Simulation summary

I₂OPa (R3m), T = 600 K | r2SCAN+rVV10 | median vg (heat carriers, lowest-κ direction) 1.4 km/s | median τ of heat-carrying phonons along the direction of lowest κ 29 ps
Ca₂CoO₆Ti (P2₁/c) | r2SCAN+U | vib. free energy (50 K) 66 meV atom⁻¹ | vib. free energy (100 K) 65 meV atom⁻¹ | vib. free energy (200 K) 57 meV atom⁻¹ | vib. free energy (298 K) 43 meV atom⁻¹ | vib. free energy (600 K) -39 meV atom⁻¹ | vib. free energy (1000 K) -203 meV atom⁻¹
GaGdO₃ (R3̄c) | r²SCAN (remark: has imaginary modes; without LO-TO splitting) | maximum zone-center phonon frequency (no LO-TO splitting) 727 cm^-1
Gd2Mo3O12 (C2/c), at 300 K | r²SCAN | lattice thermal conductivity along the a axis within a single 100 nm grain 0.91 W m⁻¹ K⁻¹ | phonon thermal conductivity in the b direction inside one 100 nm grain 1.0 W m⁻¹ K⁻¹ | intragrain lattice thermal conductivity along c for a grain size of 100 nm 0.89 W m⁻¹ K⁻¹
AgGeLa₃S₇ (P6₃) | r²SCAN | computed band-gap energy 2.29 eV [experiment: band gap 2.5 eV (hexagonal)]
BaAl2S4 (P4/nbm), at 300 K | r2SCAN+rVV10 | cubic force at classical thermal amplitudes (% of harmonic) 16 | percentage contribution of four-phonon processes to the scattering of heat-carrying phonons 9 | coherences' conductivity κC as a percentage of total lattice thermal conductivity 2
BaO₃Pd₂ (I4₁/amd), T = 300 K | r²SCAN | cubic force at classical thermal amplitudes (% of harmonic) 17 | percentage contribution of four-phonon processes to the scattering of heat-carrying phonons 19 | coherences' conductivity κC as a percentage of total lattice thermal conductivity 11
SSe₇Zn₈ (F4̄3m), holes in the valence band | r2SCAN + spin-orbit coupling | thermopower S with 1e+18 carriers/cm³ at 900 K 674 μV K⁻¹ | thermopower S with 1e+19 carriers/cm³ at 900 K 476 μV K⁻¹ | thermopower S with 1e+20 carriers/cm³ at 900 K 284 μV K⁻¹ | thermopower S with 1e+21 carriers/cm³ at 900 K 124 μV K⁻¹
Ga₃O₁₄SbSi₂Sr₃ (P321), free carriers (electrons) | HSE06 + spin-orbit coupling | thermopower S with 1e+18 carriers/cm³ at 900 K -530 μV K⁻¹ | thermopower S with 1e+19 carriers/cm³ at 900 K -334 μV K⁻¹ | thermopower S with 1e+20 carriers/cm³ at 900 K -153 μV K⁻¹
CaGeZn (P6̄m2) | r²SCAN | temperature coefficient of resistivity at room temperature 0.35 % per K | electrical resistivity at 77 K 22 μΩ·cm | resistivity of a 8 nm nanowire along the most favorable of the three axes at room temperature 130 μΩ·cm | current-weighted electron mean free path at room temperature 6.6 nm | τ_Drude (300 K) 8.5 fs | Wiedemann–Franz electronic thermal conductivity at room temperature 6.2 W m⁻¹ K⁻¹
Ag₂HgS₃SeSi (Cm) | r²SCAN (remark: signs depend on the cell's orientation) | SHG coefficient d11 48.4 pm/V | SHG coefficient d13 29.1 pm/V | SHG coefficient d31 27.6 pm/V | SHG coefficient d32 -16.4 pm/V | SHG coefficient d12 6.73 pm/V | SHG coefficient d33 5.66 pm/V
NiP (Pbca), free carriers (electrons) | HSE06 + spin-orbit coupling | thermopower S with 1e+18 carriers/cm³ at room temperature -2 μV K⁻¹ | thermopower S with 1e+19 carriers/cm³ at room temperature -2 μV K⁻¹ | thermopower S with 1e+20 carriers/cm³ at room temperature -2 μV K⁻¹ | thermopower S with 1e+21 carriers/cm³ at room temperature -4 μV K⁻¹